First-principles data

rutile TiO₂ (#136), Mg interstitial (Mgᵢ) / HSE06 hybrid DFT (remark: a lower state may be missing; a further charge may be stable; this method missed its lab check) / upper limit of the stable charge-state range: 2 e / lowest charge state that is stable: 0.00 e